First-principles data

[r2SCAN+rVV10 with HSE06 band edges] Ag(111) contact to Sr2Si(100) (remark: this method failed a lab check: a barrier's change between two metals on one substrate): φ_Bn = 0.497 eV, φ_Bp = 0.295 eV
[r2SCAN with HSE06 band edges] Gd3Si5/AlAs(001) stack (remark: this method failed a lab check: a barrier's change between two contacts on one III–V crystal; this method failed a lab check: a barrier's change between two nitrides or other such compounds on Si or Ge; 4f levels left out): φ_Bn = 0.324 eV, φ_Bp = 1.67 eV